First-principles data

[r2SCAN+rVV10] orthorhombic Gd3NbO7 (010) with an orthorhombic ZrO2 (100) overlayer: W_sep = 1.67 J/m^2, shortest interatomic distance across the interface = 1.95 angstrom, interface dipole (ID) = 0.127 eV
[r2SCAN+rVV10] cubic TiC (100) with a cubic YAg (110) overlayer: W_sep = 2.48 J/m^2, shortest interatomic distance across the interface = 2.25 angstrom, contact potential difference Φ(YAg) − Φ(TiC) = -1.21 eV
[r2SCAN with HSE06 band edges] Sn3Al on amorphous Al2O3 (remark: a learned potential made the glass; doubtful): p-type Schottky barrier = 4.27 eV
[DFT (r2SCAN)] tetragonal LiNi4Cd8 (space group No. 139): crystal density = 8.30 g/cm³, formation energy with respect to competing phases = 39 meV per atom, atomisation energy per atom = 2.25 eV/atom, density of states at the Fermi energy = 0.44 per eV per atom
[r2SCAN+rVV10] cubic Cu3NbS4 (100) with a tetragonal BaTe3 (001) overlayer: shortest interatomic distance across the interface = 2.69 angstrom
[DFT (r2SCAN)] monoclinic W2N3 (ditungsten trinitride) (space group No. 8): shear modulus G = 197 GPa, tensile modulus = 481 GPa
[r2SCAN+rVV10] monoclinic In2Si2O7 (110) with a hexagonal Zr (0001) overlayer: shortest interatomic distance across the interface = 2.17 angstrom, interface dipole (ID) = 0.431 eV
[r2SCAN+rVV10 with HSE06 band edges] monoclinic CaGa4O7 (110) covered by tetragonal Hf5Te4 (110) (remark: this method failed a lab check: a barrier's change between two metals on one substrate): n-type Schottky barrier = 0.449 eV, p-type Schottky barrier = 4.04 eV
[r2SCAN+rVV10] Ccce AuSn4(110) on F-43m BeTe(110): shortest interatomic distance across the interface = 2.36 angstrom, interface dipole (ID) = -0.203 eV
[DFT (r2SCAN)] ZnSc3N2 (space group P63/mmc), (10-11) surface: surface energy per unit area = 1.4 J/m^2
[r2SCAN+rVV10] orthorhombic BaAg2 (011) with a rhombohedral Bi (01-12) overlayer: W_sep = 0.974 J/m^2, shortest interatomic distance across the interface = 2.94 angstrom, contact potential difference Φ(Bi) − Φ(BaAg2) = 1.65 eV
[r2SCAN+rVV10] cubic LaBi (100) with a hexagonal TaB2 (10-11) overlayer: W_sep = 1.45 J/m^2, shortest interatomic distance across the interface = 2.66 angstrom, contact potential difference Φ(TaB2) − Φ(LaBi) = 0.669 eV